## Cs₂ZnGeS₄ (C2)
r²SCAN results
modulus of elasticity in shear: 8 GPa
elastic modulus: 20 GPa

## ZnTi4N3 (P63/mmc)
r²SCAN results
modulus of elasticity in shear: 126 GPa
elastic modulus: 312 GPa

## Ni₃Zn₂Ge₄ (P3̄m1)
r²SCAN results
modulus of elasticity in shear: 36 GPa
elastic modulus: 98 GPa

## ThTiSi (I4/mmm)
r²SCAN results
modulus of elasticity in shear: 45 GPa
elastic modulus: 116 GPa

## Ni3In2Ge (P6/mmm)
r²SCAN results
modulus of elasticity in shear: 53 GPa
elastic modulus: 139 GPa

## Bi₃O₄I (P2/c)
r2SCAN+rVV10 results
modulus of elasticity in shear: 24 GPa
elastic modulus: 60 GPa

## InGa₂Hf₃Se₉ (P3̄1m)
r2SCAN+rVV10 results
modulus of elasticity in shear: 22 GPa
elastic modulus: 53 GPa

## La₆AgSb₅ (C2/m)
r²SCAN results
modulus of elasticity in shear: 26 GPa
elastic modulus: 66 GPa

## LiY2Br3 (I4/mmm)
r²SCAN results
modulus of elasticity in shear: 18 GPa
elastic modulus: 45 GPa

## Hf9Ti11Si12 (P-62m)
r²SCAN results
modulus of elasticity in shear: 103 GPa
elastic modulus: 251 GPa

## La₆Ac₂O₁₀NF (P2/m)
r²SCAN results
modulus of elasticity in shear: 41 GPa
elastic modulus: 110 GPa

## BiFeO₄ (Cmmm)
r2SCAN+U results
modulus of elasticity in shear: 81 GPa
elastic modulus: 211 GPa

## Sc₂MoSi₂ (P4/mbm)
r²SCAN results
modulus of elasticity in shear: 94 GPa
elastic modulus: 229 GPa

## Zr2Nb2Mn3Fe3Si2 (P-6m2)
r²SCAN results
modulus of elasticity in shear: 100 GPa
elastic modulus: 242 GPa

## Yb₆Nb₃₄C₃₉ (I4/m)
r²SCAN results
modulus of elasticity in shear: 191 GPa
elastic modulus: 465 GPa

## Y5HfN6 (C2/m)
r²SCAN results
modulus of elasticity in shear: 140 GPa
elastic modulus: 335 GPa